First-principles data

baddeleyite-type (P21/c) HfO2 with 12.5% V substitution and 3.12% charge-compensating vacancies, both as a share of cation sites, stress-free, one quasi-random Hf27V4O64 cell by PBEsol (remark: not checked against measurements) => shortest edge of the pseudocubic cell 5.061 Å, middle edge of the pseudocubic cell 5.118 Å, longest edge of the pseudocubic cell 5.306 Å
zinc-blende BP (F-43m), beryllium on the boron site, charge -1 by PBEsol => distance from Be to P (the 4 nearest P) 2.03 Å, stretching force constant between Be and P (the 4 nearest P) 9.7 eV/Å²
reaction of OH⁻ with Ge(OSiH3)(SiH3)2-SiH3 in water, breaking the Ge–Si bond (cluster model of native-oxide-covered SiGe), 3 further explicit waters, etchant at 1 mol/L, associative path by ωB97M-V/C-PCM//B3LYP-D4 (remark: this method missed its lab check; no saddle was found, so a constrained structure stands in for it) => Gibbs energy of the second transition state relative to the separated reactants (Ge-Si breaks, 25 °C) 97.0 kJ/mol
reaction Ti(CH3CH(CH3)O)4* → Ti(CH3CH(CH3)O)3(CH3C(CH3)O)* + H* on Al-terminated Al3Ti(110) precovered with 5.9 CH3 per nm², 1.87 nm² cell by rev-vdW-DF2 (remark: this method missed its lab check on clean surfaces' barriers; an adsorbed state may be short-lived; the barrier may be too low, as DFT didn't follow the whole path) => activation barrier from the adsorbed reactant 1.65 eV
freestanding (0001)-oriented film of wurtzite AlN (P63mc, 6 cation layers thick), 2×2 cell, with 3 × (F⁻ added on the positive face and H⁺ added on the negative face) per 33 Å² cell by one-shot HSE06 on r²SCAN+rVV10 orbitals and geometries (remark: not checked against measurements) => surface energy (mean of both faces, relative to the crystal and free HF at 0 K) -0.04 J/m², energy relative to the bulk wurtzite (P63mc) phase and free HF at 0 K -6.5 meV per cation
a-HfO2 slab with 6.7 surface OH per nm², reaction O-H* + HfCl4 → O-HfCl3* + HCl at a full inhibitor layer of aniline (bound by aniline + OH* → C6H6N* + H2O; 4.2 per nm²), 1.19 nm² cell by r²SCAN+rVV10 (remark: one patch of a glass that a learned potential made) => reacting H-Cl distance at the transition state 1.55 Å, reacting Hf-O distance at the transition state 2.16 Å, reacting O-H distance at the transition state 1.19 Å, reacting Hf-Cl distance at the transition state 3.48 Å
the reaction Ni(CO)3* → Ni(CO)2* + CO* on Al/Ni-terminated NiAl(110) by RPBE//rev-vdW-DF2 (remark: this method puts whole depositions too far uphill) => reaction energy (each species adsorbed separately) -0.12 eV
gas-phase dissociative electron attachment e⁻ + Ru(OMe)2 → Ru(OMe) + OCH3⁻ by CCSD(T)//ωB97X-D3(BJ) (remark: not checked against measurements) => thermochemical threshold energy at 0 K 2.08 eV
gas-phase dissociative electron attachment e⁻ + Sn(acac) → Sn + acac⁻, acac: acetylacetonato by B2GP-PLYP-D3(BJ)//ωB97X-D3(BJ) (remark: not checked against measurements; an atom's spin-orbit lowering may be too small) => thermochemical threshold energy at 0 K 0.91 eV
otherwise hydrogen-terminated 4H-SiC(000-1) surface with steps one bilayer high, reaction SiH4(g) → SiH3* + H* (dissociative adsorption) at two neighbouring atoms of a step's edge (bare Si and bare Si), 2.62 nm² cell by HSE06-D3(BJ)//r²SCAN+rVV10 (remark: not checked against measurements; a structure isn't fully relaxed; its electronic state is in doubt) => adsorption energy before reaction (negative if bound) -0.37 eV, reaction energy (from the separated reactants to the product) -3.28 eV
C6H6 adsorbed on Rh(111) by detailed balance with unit sticking on rev-vdW-DF2 (remark: this method missed its lab check on binding energies; some starts fell apart, so it may be short-lived) => log10 of the desorption rate constant in s⁻¹ (200 °C) -7.8, log10 of the desorption rate constant in s⁻¹ (300 °C) -3.4, log10 of the desorption rate constant in s⁻¹ (400 °C) -0.4
fluorine incorporated in place of oxygen in the amorphous InGaZnO4 network, at an O site originally bonded to Ga at 1.85 Å, Ga at 1.86 Å, Zn at 2.11 Å by HSE06 (relaxed in HSE06) (remark: a learned potential made the glass; not checked against measurements; one site in one model) => reaction energy of filling the O vacancy (negative if favourable) (from ½F2, charge 0 when empty and +1 when filled, Fermi level at the conduction band minimum) -4.40 eV, reaction energy of filling the O vacancy (negative if favourable) (from ½F2, charge +2 when empty and +1 when filled, Fermi level at the conduction band minimum) -4.66 eV